Computed values

Crystal	System	Method	Remark	Reaction energy for Al doping that consumes corundum and H2O and yields monoclinic ZrO2 [eV per Al]
isolated slab with 6 metal-atom layers built from bulk P21/c ZrO2 in the (-111) orientation	with 2 H2O taken up on each face, doped with 1 Al for Zr and 1 interstitial H per 44 Å² cell, dopants in the outermost cation layer	one-shot HSE06 on r2SCAN+rVV10 orbitals and geometries	not checked against measurements	0.265